Simulation summary

formula & symmetry & system & functional & volume [Å³/atom] \\
\hline
RbYBiH & R3m, #160 & - & DFT (r2SCAN) & 37.6 \\
Ir3PtNi2 & P3m1 & - & DFT (LDA) & 13.0 \\
In3Ga3P5As & P3m1, #156 & -1% uniaxial strain parallel to [1-100] & DFT-PBEsol & 23.0 \\
C20H8Br2Mn2O8S2 & P-1, #2 & - & r²SCAN+rVV10 & 13.0 \\